Computed values

DFT-PBE run on CsBaBi (space group Pnma) finished: E_f = -0.73 eV atom⁻¹